optB86b-vdW on r²SCAN geometries run on dinickel silicide (Ni2Si) (Pnma, orthorhombic), Na impurity, element-rich limits at μi = μi(pure element) or where a vacancy formation energy reaches zero, other compounds neglected (remark: not checked against measurements; the whole cell distorts, so it may depend on the cell's size; this route is in doubt) finished: equilibrium Ea for interstitial diffusion from the ground-state site, Ni-rich = 5.01 eV, equilibrium Ea for interstitial diffusion from the ground-state site, Si-rich = 4.55 eV